Nb3Ir (space group Pm-3n) / revTPSS / formation energy from the elements: -0.41 eV per atom
Ba1 Li2 P2 Sr1 (space group Pnnm) / HSE06 hybrid DFT / formation energy from the elements: -1.06 eV per atom
Ba2 F1 In1 O5 Zr1 (space group P4mm) / HSE06 hybrid DFT / formation energy from the elements: -2.94 eV per atom
Ge3SiO8 (space group Cmmm) / r2SCAN meta-GGA / formation energy from the elements: -2.07 eV per atom
H6 Na4 Ru1 (space group P4/mnc) / r2SCAN+rVV10 / formation energy from the elements: -0.33 eV per atom
Ag3 As1 Se4 (space group I-42m) / r2SCANh / formation energy from the elements: -0.13 eV per atom
Cu1 O6 V2 (space group Pbcn) / r2SCAN+U+rVV10 / formation energy from the elements: -1.97 eV per atom
F1 La4 N2 (space group P-3m1) / DFT (PBEsol) / formation energy from the elements: -1.62 eV per atom
Bi2 Li1 Na1 O6 (space group P-1) / HSE06 hybrid DFT / formation energy from the elements: -1.12 eV per atom
N3 Sc2 Ti1 (space group P-3m1) / r2SCAN meta-GGA / formation energy from the elements: -2.10 eV per atom
O1 Si2 (space group R-3m) / r2SCAN meta-GGA / formation energy from the elements: -1.11 eV per atom
CoAl (space group Imma), no spin / r2SCAN meta-GGA / formation energy from the elements: -0.28 eV per atom; vs measured: CoAl (Pm-3m): formation enthalpy -26 kcal/mol (298 K)